Computed values

beta-silicon nitride in P6$_3$/m, No. 176, hydrogen–vacancy defect pair ($\mathrm{H_{i}}$–$\mathrm{Va_{N}}$), charge -3, Cs symmetry, local vibrational mode: the highest of 2, mainly a stretch of Si-H by r²SCAN => mode kinetic energy fraction on the defect H 0.97, kinetic energy distribution (KED) fraction for one silicon atom 1.56 Å from the defect's hydrogen 0.02, polar angle θ of the displacement relative to c (defect H) 90 °
one added water molecule (whole or as two hydroxyls) in amorphous Ga-Zn oxide (Ga:Zn = 1:5), charge 0, as two hydroxyls, with O bonded to Ga at 1.83 Å, Zn at 1.89 Å, and O bonded to Zn at 1.97 Å, Zn at 2.07 Å by r²SCAN (remark: a learned potential made the glass) => highest harmonic wavenumber of the defect with the host atoms frozen 3717 1/cm, mean atoms-in-molecules (AIM) charge of that oxygen -1.27 e
amorphous phase of In-Ga-Zn-O with 4:1:1 cation stoichiometry, In atom (bonded to 5 O; to 6 O without the defect; 4.00 Å from the defect) at an O vacancy (charge +2; the missing O was bonded to 2 In and 1 Ga; nearest metals In at 2.1 Å, In at 2.2 Å, Ga at 2.2 Å, In at 3.2 Å and In at 3.9 Å) by r²SCAN (remark: such values missed their lab check, which had only other elements; a learned potential made the glass) => ¹¹⁵In C_Q 152 MHz, electric field gradient asymmetry parameter 0.28
the reaction SiCl4* → SiCl3* + Cl* on Si/Ti-terminated C54-TiSi2(131) (axes a < b < c) by RPBE//rev-vdW-DF2 => transition-state energy relative to the gas-phase reactant 0.38 eV
silicon (Si), substitutional rhodium atom ($\mathrm{Rh_{Si}}$), net spin moment: 0 μB for charge +1, 1 μB for charge 0 by DD-r²SCAN (remark: from an extrapolated curve; such barriers missed their lab check, and real ones can be far lower) => classical barrier for electron capture at charge state +1 (configuration-coordinate diagram) 0.32 eV
solid Mo(C9H14Si)(CO)3 (C9H14Si has SMILES C[Si](C)(C)c1ccccc1), molecular solid, P$\bar{1}$, 2 f.u. per primitive cell by rev-vdW-DF2 => ρ$_{calc}$ 1.627 g/cc
B$_2$H$_6$ adsorbate on the clean (111) surface of copper, molecularly adsorbed at 1.14 per nm² by r²SCAN+rVV10 => distortion energy of the surface on adsorption 0.02 eV, adsorbate deformation energy 0.03 eV, interaction energy of the deformed adsorbate and surface -0.34 eV, E$_{ads}$,nl (nonlocal dispersion part of the adsorption energy) -0.22 eV
amorphous In-Zn-O with In:Zn = 1:3, O atom (bonded to 2 In and 2 Zn; 2.71 Å from the defect) at an O vacancy holding two H (charge 0; as two H on metals; the missing O was bonded to 2 In and 2 Zn; nearest metals Zn at 1.9 Å, Zn at 2.3 Å, In at 2.4 Å, In at 2.6 Å and Zn at 2.7 Å) by HSE06 on r²SCAN geometries (remark: such values missed their lab check; a learned potential made the glass; includes a lasting rearrangement of the glass) => ¹⁷O quadrupolar coupling constant C_Q -3.76 MHz
aluminum (Al) in Fm$\bar{3}$m, No. 225, Be substituting for Al at an intrinsic stacking fault (ISF) on (111) by PBEsol on rescaled r²SCAN geometries (VASP) (remark: not checked against measurements) => ΔE$_{seg}$ (site adjacent to the fault plane, nearest position, negative = segregation favored) 0.054 eV, segregation energy at the lowest-energy site near the fault (negative = bound) -0.012 eV
beta-gallium oxide in C2/m, No. 12, oxygen–silicon defect pair ($\mathrm{O_{i}}$–$\mathrm{Si_{Ga}}$), charge 0, spin 1/2, on the Ga site with 4 O at a mean 1.84 Å, about C1 symmetry, nucleus: O with 3 Ga at 1.81 to 1.94 Å, 4.43 Å from the atom with the most spin by HSE06 (remark: this charge is never the stable one) => ¹⁷O A$_{iso}$ -11.3 MHz, b(¹⁷O) in A∥ = a + 2b -3.03 MHz, ¹⁷O NQCC 6.47 MHz, asymmetry parameter η 0.13, Voronoi atomic spin population ρ 0.017 electrons, s-orbital spin population in the atom's PAW sphere 0.001 electrons
peroxide defect formed by hole self-trapping (charge state +2) in amorphous In-Ga-Zn-O (In:Ga:Zn = 1:2:1), within a few Å of an O atom contributing to the VBM, initially fourfold coordinated by Ga (1.88 Å) and Zn (1.95, 2.00, 2.08 Å) by HSE06 (relaxed in HSE06) (remark: a learned potential made the glass; not checked against measurements, and a related check on crystals missed; one site in one model; includes a lasting rearrangement of the glass; a lower form of another sort isn't counted) => effective Hubbard correlation energy U of the defect -1.30 eV
amorphous phase of In-Ga-Zn-O with 2:1:3 cation stoichiometry, O atom (bonded to 2 In, 1 Ga and 1 Zn; 3.31 Å from the defect) at an O vacancy holding one H (charge +1; as H on metal; the missing O was bonded to 2 In and 1 Zn; nearest metals Zn at 1.8 Å, In at 2.0 Å, In at 2.3 Å, In at 3.3 Å and Zn at 3.5 Å) by LAK on r²SCAN geometries (remark: such values missed their lab check; a learned potential made the glass) => ¹⁷O quadrupolar coupling constant C_Q 3.56 MHz